First-principles data

formula	theory	remark	result
amorphous Al90Sc10 oxynitride with 27% N	r²SCAN with HSE06's shift	a learned potential made the glass	theoretical Eg (Tauc) 4.69 eV; optical constant n at 633 nm 1.845
melt-quenched amorphous Sn0.69Zn0.25Ga0.06O1.72	r²SCAN	a learned potential made the glass	static dielectric constant 15.4
a-Fe0.63Zr0.16Nb0.05B0.16	r²SCAN	a learned potential made the glass	density (d) 7.278 g/cm³; avg. bond length 2.618 angstrom; formation energy per atom -0.0138 eV per atom
melt-quenched amorphous Zr0.54Ta0.27Ti0.19O2.135	r²SCAN+rVV10	a learned potential made the glass	density (d) 5.952 g/cm³; Young's modulus E 114 GPa; average cation coordination number 6.10; avg. bond length 2.060 angstrom; formation energy per atom -3.40 eV per atom